First-principles data

ordered Ta0.5Nb0.5Mo2P3 (P-6m2, #187), substitutional As impurity at the P site (As_P) (next to 3 Mo and 3 Ta), 1 of 18 replaced; HSE12s; density of states within about 0.4 eV of the Fermi level 0.368 states/eV per atom
Al4RhIr3 (I4/mmm, #139); r2SCAN; lattice constant a 4.228 Å; lattice constant c 11.96 Å; density 12.23 g/cm³; mean distance to the nearest neighbour 2.586 Å; shortest distance between two atoms 2.583 Å
VHfS2Se2 (C2/m, #12), 2D form, 2 layers thick; rVV10; magnetic moment 0.17 μB/atom
InCuAgPd2 (R3m, #160), (11-20) facet, thickness t = 4.3 Å; PBEsol; surface energy 1.24 J/m2
AlGa5As4Sb2 (P3m1, #156), substitutional Si impurity at the Sb site (Si_Sb) (next to 4 Ga), 1 of 8 replaced; r2SCAN+D3(BJ)-ATM+SOC (remark: doubtful: it includes the strain energy of another functional's geometry); substitution energy 0.40 eV
Cu4Mg2Ca (I4/mmm, #139), (100) facet, thickness t = 13.1 Å; r2SCAN; density of states within about 0.2 eV of the Fermi level 0.409 states/eV per atom
Zn3HgSSe3 (Pm); PBEsol; density 5.989 g/cm³; mean distance to the nearest neighbour 2.412 Å; lattice constant a 6.634 Å; lattice constant b 4.000 Å; lattice constant c 6.956 Å; β of the conventional cell 90.00 °
Nb3C2 (R-3c, #167), neutral interstitial H atom (H_i), 40-atom simulation cell; HSE06; density of states within about 0.4 eV of the Fermi level 0.362 states/eV per atom